Within HSE06 on r2SCAN geometries, an O atom (bonded to 1 In, 1 Ga and 1 Zn; 3.31 Å from the defect) at an O vacancy (charge 0; the missing O was bonded to 1 In, 1 Ga and 2 Zn; nearest metals Ga at 1.5 Å, In at 1.9 Å, Zn at 2.4 Å, Zn at 2.5 Å and Zn at 3.6 Å) in amorphous InGaZnO4 with a low mass density of 5.24 g cm⁻³ (remark: such values missed their lab check; a learned potential made the glass) is found to have an electric quadrupole coupling constant C_Q of the O-17 nucleus of 4.27 MHz.